According to DFT (r2SCAN), Ge1 Pt1 Sn1 (space group R-3m) has a magnetic moment per atom of 0.0 μB/atom.